{"formula": "MgB2SiN4", "sg": "I-42m", "xc": "RPA@r2SCAN", "enthalpy of formation [eV per atom]": -0.86}
{"formula": "HfZr2S3Te3", "sg": "Cm", "xc": "r2SCAN+D3(BJ)", "unit-cell parameter a [Å]": 19.71, "b [Å]": 3.786, "c lattice constant [Å]": 6.531, "ρ_calc [g/cm3]": 5.750, "average nearest-neighbor distance [Å]": 2.645, "β (conventional cell) [degrees]": 95.54}
{"formula": "TmMn2Ge2", "sg": "I4/mmm", "xc": "r²SCAN", "remark": "doubtful", "enthalpy of formation [eV per atom]": -0.54}
{"formula": "PbIn2O4", "sg": "Fd-3m", "case": "on the lattice of CaIn2O4", "xc": "HSE", "K_0 [GPa]": 173}
{"formula": "Ag5PdSn2", "sg": "R3m", "xc": "MS-PBEl", "electronic DOS in a window of about ±0.2 eV centered on the Fermi energy [states/eV per atom]": 0.290}
{"formula": "KAg3CdC6N6", "sg": "P312", "case": "+1% biaxial strain in the (0001) plane", "xc": "HSE", "calculated electronic band gap [eV]": 3.54}
{"formula": "YTaO4", "sg": "Cmc21", "case": "+3% uniaxial strain along [001], other dimensions held", "lab value": "unstrained YTaO4 (phase not stated): optical gap = 5.1 eV (absorbance spectrum)", "xc": "HSE", "calculated electronic band gap [eV]": 5.03}
{"formula": "Sc3B2N5", "sg": "I-4m2", "xc": "MGGAC", "directionally averaged hole effective mass (harmonic mean) [m_e]": 1.619}
{"formula": "Sr2Pd2Ag", "sg": "Immm", "xc": "GGA-PBEsol", "θ_D from elastic constants [K]": 217.3}
{"formula": "Co5Al", "sg": "P-62m", "case": "-2% biaxial strain in the (0001) plane", "xc": "PBEsol+DMFT", "largest persistent d-electron local moment in the paramagnet [μ_B]": 0.553, "instantaneous d-shell moment (maximum over sites) [μ_B]": 1.522, "QP mass enhancement": 1.884}
{"formula": "C2H6N4Se2", "sg": "P21/c", "case": "+1% biaxial strain in the (001) plane", "xc": "r2SCAN+D3(BJ)", "calculated minimum direct band gap [eV]": 1.483}
{"formula": "ordered Mg0.5Zn0.5S", "sg": "Pmc21", "case": "-3.6% uniaxial strain along [010]", "xc": "PBEsol+D3(BJ)", "CBM effective mass [m_e]": 0.21}
{"formula": "LaLiCdAs2", "sg": "P3m1", "xc": "GGA-PBEsol", "directionally averaged hole effective mass (harmonic mean) [m_e]": 0.235, "Hill shear modulus [GPa]": 37.15, "E_Hill [GPa]": 92.81, "elastic stiffness coefficient c11 [GPa]": 114.1, "elastic stiffness coefficient c12 [GPa]": 32.68}
{"formula": "C6H4BrAsO2", "sg": "P1", "case": "at 2 GPa", "xc": "r2SCAN+D3(BJ)", "volume [Å³/atom]": 11.9}
{"formula": "TiMn2S6", "sg": "C2/m", "xc": "DFT-LDA", "remark": "doubtful: it includes the strain energy of another functional's geometry", "enthalpy of formation [eV per atom]": -0.99}
{"formula": "Mn14CrCo", "sg": "P4/mmm", "xc": "GGA-PBEsol", "volume [Å³/atom]": 10.4}